Calculated properties

[r²SCAN] Hf5N2 (C2/c): net magnetic moment = 0.00 μB per atom